We ran Boltzmann equation in PET-MAD, on a structure that the potential relaxed and DFT didn't on Ba5V3O12I in P63/m (temperature: 300) and found that its coherence fraction κ$_{C}$/κ$_{L}$ at 300 K (MLIP, BTE) is 42.93 %, its relative contribution of four-phonon processes to the scattering of heat-carrying modes at 300 K, from the Boltzmann transport equation with a machine-learned potential is 13.7 %, its cutoff MFP giving half of the total lattice thermal conductivity at 300 K by the BTE with a machine-learned force field is 9.5 nm, its MLIP lattice thermal conductivity in the a direction at 300 K from the phonon BTE is 0.64 W/(m K), its κ$_{ph}$,b (300 K, MLIP + BTE) is 0.64 W/(m K) and its κ$_{ph}$ ∥ c (300 K, BTE, ML potential) is 1.10 W/(m K).